Computed values

## wurtzite AgI, 180° domain wall, (10-10) wall plane, IDB* zigzag inversion domain boundary, +3% biaxial strain perpendicular to the c axis
r2SCAN+rVV10 results
remark: this method missed its lab check
expansion across the wall: -26 pm

## aq. reaction producing SiH3(NH2) + SiF(OH)(NHSiH3)2 from SiF(NHSiH3)3 + H2O, 1 M undissociated species in pure water, implicit solvent only
ωB97M-V/SMD//B3LYP-D4 results
remark: checked against only a few measurements
Gibbs energy of reaction at 25 °C: -34.7 kJ/mol
electronic energy of reaction: -17.3 kJ/mol

## rearranged form of amorphous SiO2 with OH, after replacing 0.7 OH per nm² by Cl, reaction OH(surface) + 1/2 Cl2(g) → Cl(surface) + 1/2 O2(g) + 1/2 H2(g), 1.45 nm² cell
rev-vdW-DF2//r2SCAN+rVV10 results
remark: not checked against measurements; one patch of a glass that a learned potential made
mean reaction energy (from zero up to this coverage): 1.74 eV

## amorphous InGaZnO4 generated with a cooling rate of 3 K/ps, Zn atom (neighbours O at 1.96, 2.09 and 2.18 Å; H at 1.54 Å; nearest metal Ga at 3.07 Å; 1.54 Å from the defect) at interstitial H (charge -1; as H on metal; nearest metals Zn at 1.5 Å, Ga at 2.5 Å, Ga at 2.7 Å, In at 2.9 Å and Ga at 3.0 Å)
r2SCAN ΔSCF results
remark: not checked against measurements; a learned potential made the glass; usually not the lowest form at this charge; includes a lasting rearrangement of the glass; without the cell's charged background, about 0.2 eV higher per unit of positive charge
core-level Zn 2p binding-energy shift (relative to its element's mean in the defect-free film): 0.05 eV

## MgAl2O4 spinel (Fd-3m), Co on Mg's site, with the pure elements as reservoirs
r2SCAN with HSE06 band edges results
remark: not checked against measurements
formation energy with Fermi level in mid gap: 3.63 eV
most stable charge with Fermi level in mid gap: 0.00 e

## H interstitial in amorphous Ga2O3, averaged across samples
r2SCAN + transition-state theory results
remark: a learned potential made the glass; the activation energy is too high, to judge by measurements
log10 of the defect's diffusivity in cm²/s (charge +1, at 100 °C): -18.7
log10 of the defect's diffusivity in cm²/s (charge +1, at 200 °C): -15.1
log10 of the defect's diffusivity in cm²/s (charge +1, at 300 °C): -12.7
log10 of the defect's diffusivity in cm²/s (charge +1, at 400 °C): -11.1

## dissociation of adsorbed CH3C(C)CC(CH3)CHO into adsorbed CH3C(C)CC(CH3)CO and H on Ru(10-11)
harmonic transition-state theory on r2SCAN+rVV10//rev-vdW-DF2 results
remark: the same calculation in rev-vdW-DF2 missed its lab check on barriers
log10 of the forward rate constant in s⁻¹ (200 °C): 12.6
log10 of the forward rate constant in s⁻¹ (300 °C): 12.7
log10 of the forward rate constant in s⁻¹ (400 °C): 12.8
log10 of the backward rate constant in s⁻¹ (300 °C, per site at unit coverages): 6.9

## aluminum (Fm-3m), (111) cleavage through a layer of substitutional Cr on Al sites, 3.63 Cr atoms/nm² (1 per 4 primitive surface cells), charge-neutral supercell, cleaved between atomic layers 2.30 Å apart
r2SCAN+rVV10 on r2SCAN geometries results
remark: the same calculation in r2SCAN missed its lab check
change in the relaxed work of separation per Cr atom (its segregation energy from the crystal to the new surface, negative if it embrittles): 0.19 eV
relative change in the relaxed work of separation (from the pure crystal's): 4.9 %

## non-crystalline In–Ga–Zn oxide with [In]:[Ga]:[Zn] = 1:1:2, O atom (bonded to 1 In and 3 Zn; 3.20 Å from the defect) at interstitial H (charge -1; as a hydroxyl; nearest metals Zn at 2.3 Å, Zn at 2.3 Å, Ga at 2.5 Å, Ga at 2.8 Å and In at 3.0 Å)
HSE06 on r2SCAN geometries results
remark: such values missed their lab check; a learned potential made the glass; metals trap two of the electrons, and in HSE06 such forms are almost never as stable as charge +1
quadrupole coupling C_Q of ¹⁷O: -1.64 MHz

## gas-phase reaction W(NEt2)6 → WH(NEt2)5 + EtN=CHMe
transition-state theory on ωB97M-V//PBE0-D3(BJ) results
remark: not checked against measurements
log10 of the high-pressure rate constant in s⁻¹ (200 °C): -13.9
log10 of the high-pressure rate constant in s⁻¹ (300 °C): -9.1
log10 of the high-pressure rate constant in s⁻¹ (400 °C): -5.7

## solid FeRu2(CO)12, molecular crystal, space group Aea2, 4 formula units per primitive cell
PBE0-D4//rev-vdW-DF2 results
remark: the same calculation in rev-vdW-DF2 missed its lab check on differences between like compounds
static sublimation energy (no vibrations): 102.0 kJ/mol
sublimation enthalpy at 298 K (estimated as the static energy minus 2RT): 97.0 kJ/mol
D4 dispersion part of the static sublimation energy: 120.2 kJ/mol

## bare platinum(111), full inhibitor layer of (dimethylamino)trimethylsilane (bound by SiMe3(NMe2) → SiC5H14N* + ½ H2), 1.67 nm² supercell, coverage of 1.8 molecules/nm²
r2SCAN+rVV10 results
mean length of the C-Pt bonds to the surface: 2.06 Å
mean length of the N-Pt bonds to the surface: 2.21 Å
mean Bader charge of a molecule's largest adsorbed fragment: 0.08 e
change in the cell's dipole moment from the uninhibited surface (positive if its positive end points outward): 2.05 e Å